Calculated properties

* HfNbSnO$_{6}$ (Imm2): DFT-PBEsol calculated band gap 0.00 eV
* beryllium chloride (P$\bar{3}$m1), +0.8% [1$\bar{1}$00] uniaxial strain: HSE06@PBE calculated band gap 7.17 eV